Calculated properties

Cd2Hg2STe3 [Cm], (010) surface, 9.0 Å film
functional: r2SCAN+D3(BJ)
remark: doubtful: it includes the strain energy of another functional's geometry
surface energy σ: 0.30 J m⁻²

Ta2Mo9 [P-1, No. 2], (001) surface, 13.6 Å thick layer
functional: r2SCAN meta-GGA
E_vac − EF: 3.75 eV

Ti3Ni5 [P4/mmm, No. 123], (110) surface, 10.8 Å thick layer
functional: r2SCAN meta-GGA
surface energy σ: 1.99 J m⁻²

BaIr [R-3m], (11-20) surface, 6.5 Å film
functional: r2SCAN meta-GGA
density of states within about 0.2 eV of the Fermi energy: 0.585 states/eV per atom
near-EF spin polarization: 33.59 %
maximum site-projected spin moment: 0.280 Bohr magnetons